## Rb3NbS2Te2 (Fmm2, no. 42)
DFT-r2SCAN results
bulk modulus: 14 GPa

## ordered Cs0.8K0.2Au (P4/mmm, no. 123), (110)-oriented surface, 11.7-Å-thick slab
DFT-r2SCAN results
ionization potential: 3.38 eV

## Y3PdCu2 (P4/mmm), (110) surface, 9.7 Å film
PET-OMat-S (machine-learned potential) results
surface energy: 0.85 J/m²

## molybdenum monoarsenide (P3m1, no. 156)
DFT-r2SCAN results
lattice constant a: 3.349 Å
lattice constant c: 3.324 Å

## BiTeO4 (P1), Pb substituting for Bi (site 3 of 3), 1 in 8
PET-OMat-S (machine-learned potential) results
substitution energy: 1.01 eV

## YScSn (P4/nmm, no. 129)
DFT-PBEsol results
energy of formation: -0.71 eV per atom

## ordered Sc0.2In0.8N (Cm, no. 8)
SCAN+rVV10 results
calculated widest gap near the Fermi level: 0.743 eV
calculated gap between filled and empty levels: 0.743 eV

## sulfur trioxide (P21/c, no. 14), antimony substitutional on sulfur, with 12.5% antimony
DFT (LDA) results
net spin moment of the cell: 1 μB
largest spin moment on one atom: 0.516 μB

## Au4Cu (I4/m, no. 87), (100)-oriented surface, 12.8-Å-thick slab
DFT-HSE06 results
density of states within about 0.2 eV of the Fermi level: 0.208 states/eV per atom

## Zr6IrSb2 (P-62m)
DFT-HSE06 results
remark: doubtful: it includes the strain energy of another functional's geometry
energy of formation: -0.84 eV per atom

## ordered Mg0.5Hg0.5Te (P3m1, no. 156), (11-20)-oriented surface, 4.6-Å-thick slab
DFT-HSE06 results
surface energy: 0.18 J/m²

## scheelite-type lutetium orthovanadate, potassium substitutional on lutetium, 1 out of 8
r²SCAN+D3(BJ)-ATM results
substitution energy: 10.25 eV

## KTeOF3 (P21, no. 4), bismuth substitutional on tellurium, 1 out of 4
DFT-HSE06 results
calculated gap between filled and empty levels: 3.140 eV
net spin moment of the cell: 1 μB
largest spin moment on one atom: 0.898 μB

## ZnPSeS2 (C2/m, no. 12), 2D sheet, 1L
r²SCAN+D3(BJ) results
ionization potential: 6.09 eV

## TiVO3 (P21/m), (110) surface, 9.8 Å film
DFT-r2SCAN results
remark: doubtful: the cells may be in different spin or electronic states, so their differences needn't come from the stated change
surface energy: 0.93 J/m²

## Ba2AuS2Br (R-3m, no. 166)
DFT-PBEsol results
mean electron mass: 0.67 electron masses

## MgCdHg2Se4 (I-42m)
PET-OMat-S (machine-learned potential) results
bulk modulus: 43 GPa

## Sc5Sb4S (Immm)
DFT-PBEsol results
energy of formation: -1.14 eV per atom

## FeIrCo4 (Pmmm, no. 47), (110)-oriented surface, 8.2-Å-thick slab
DFT-HSE06 results
remark: not the ground state
density of states within about 0.2 eV of the Fermi level: 0.315 states/eV per atom
spin polarisation near the Fermi level: -27.59 %
largest spin moment on one atom: 3.335 μB

## Y2SbTe (P4/mmm, no. 123)
DFT-PBEsol results
density of states within about 0.2 eV of the Fermi level: 0.370 states/eV per atom
mean Fermi velocity: 7.232 10⁵ m/s
shear modulus (Hill average): 37.62 GPa
Young's modulus (Hill average): 95.32 GPa
elastic constant C11: 114.7 GPa
elastic constant C12: 72.12 GPa

## Ag4Al (I4/m, no. 87)
SevenNet-l3i5 (machine-learned potential) results
remark: without LO-TO splitting
top optical phonon: 166 cm⁻¹

## Hf2Sn3S10 (P-3m1, no. 164), neutral hafnium-site vacancy, 45 atoms per supercell, pure elements as reference
r²SCAN+D3(BJ) results
defect formation energy: 7.92 eV

## CuAsSe2, (100)-oriented film, about 8 Å thick, orientation given in the ordered crystal's axes, with bismuth in place of the outermost arsenic
DFT (LDA) results
ionization potential: 4.57 eV

## Ag2GeTe3 (Cc, no. 9), (010)-oriented surface, 20.0-Å-thick slab
mBEEF results
electron affinity: 4.93 eV